Computed values

With r²SCAN, we obtain for a (110) film of CaZnIn4 (about 13 Å thick (on the ordered crystal's own axes), with Li for the outermost Ca) a WF of 4.00 eV.